{"formula": "Na₂AuBi₂", "sg": "C2/m", "xc": "DFT-r2SCAN", "formation energy [eV per atom]": -0.34}
{"formula": "La₂RhGe₃ (101̄1)", "sg": "P6/mmm", "xc": "DFT-r2SCAN", "surface energy [J/m²]": 1.18}
{"formula": "CaPb3Te4", "sg": "R-3m", "xc": "r²SCAN+rVV10", "shear modulus [GPa]": 26, "Young's modulus [GPa]": 65}
{"formula": "Fe₆CoAl", "sg": "R3̄m", "xc": "DFT-r2SCAN", "volume [Å³ per atom]": 11.8}
{"formula": "MnFeAl", "sg": "P4/nmm", "xc": "DFT-r2SCAN", "shear modulus [GPa]": 57, "Young's modulus [GPa]": 144}
{"formula": "Be₄Te₃Se", "sg": "I4̄2m", "xc": "r²SCAN+rVV10", "formation energy [eV per atom]": -0.56}
{"formula": "Ca₃FeO₆", "sg": "R3̄", "xc": "r²SCANh", "remark": "the magnetic order is undecided", "magnetic moment [μB per atom]": 0.40}
{"formula": "AgGa2AsSe2", "sg": "I-4m2", "xc": "r²SCAN+rVV10", "magnetic moment [μB per atom]": 0.00}
{"formula": "BaSr₂O₃", "sg": "P3̄m1", "xc": "DFT-HSE06", "theoretical band gap [eV]": 4.15}
{"formula": "HfZrN₂", "sg": "R3̄m", "xc": "DFT-r2SCAN", "shear modulus [GPa]": 160, "Young's modulus [GPa]": 400}
{"formula": "GdMgSn (112)", "sg": "I4/mmm", "xc": "DFT-r2SCAN", "work function [eV]": 4.06}
{"formula": "Y₇ScO₁₂", "sg": "C2/c", "xc": "DFT-HSE06", "theoretical least direct gap [eV]": 5.54}